Crystal	Space group	System	Method	Remark	Ω_rel for q = -1 with EF at the valence-band maximum [Å3]	Ω_rel for q = -1 with EF at the conduction-band minimum [Å3]	Formation energy shift per percent of tensile biaxial (001) strain, q = -1, at EF = EV [meV/%]	Rate of change of the formation energy with uniaxial-stress tensile strain along [100], q = -1, Fermi energy at the valence band edge, lowest value over orientations [meV/%]	Strain coefficient of the formation energy (tension positive) for uniaxial loading along [100] with free lateral relaxation, most positive over orientations, charge -1, Fermi level at EV [meV/%]
4H-SiC	P63mc, #186	beryllium replacing silicon (BeSi), most favourable atomic arrangement for each defect charge	r²SCAN	not checked against measurements	-0.3	-0.6	51	2	30